DFT results

compound & symmetry & method & calculated electronic band gap [eV] \\
\hline
ZnSnN2 & P3m1 & hybrid DFT (HSE06) & 0.00 \\